DFT results

Q: What does r2SCAN meta-GGA give for CoMn14V (No. 123)?
A: The density of states within about 0.4 eV of the Fermi level is 1.317 states/eV per atom.

Q: What does r2SCAN+rVV10 give for Cl4H2Si2 (No. 14) (+1.5% uniaxial strain along [001], other dimensions held)?
A: The computed smallest direct gap is 4.985 eV.

Q: What does MEAM (force field) give for MnFe3Co3 (Fmm2) (remark: without LO-TO splitting)?
A: The highest zone-center phonon is 303 cm⁻¹.

Q: What does r2SCAN+D3(BJ) give for indium bismuthide (No. 187) (remark: doubtful: it relaxed to a cell whose proportions differ from the given one's by over 8%)?
A: The density of states within about 0.2 eV of the Fermi level is 0.500 states/eV per atom and the mean Fermi velocity is 11.15 10⁵ m/s.

Task: estimate the DFT-LDA result for I2S2Zr (No. 2) (remark: doubtful: it includes the strain energy of another functional's geometry).
Answer: formation energy -1.39 eV per atom

Q: What does HSE06 hybrid DFT give for Ba2PbZn2 (No. 15)?
A: The density of states within about 0.2 eV of the Fermi level is 0.528 states/eV per atom.

Task: estimate the rev-vdW-DF2 result for nitrogen (No. 194) (remark: doubtful: two programs disagree under rev-vdW-DF2).
Answer: volume 22.0 Å³ per atom

Task: estimate the PET-MAD-S 1.6 (machine-learned potential) result for Cu2S2Se2TiZn (No. 42).
Answer: volume 20.3 Å³ per atom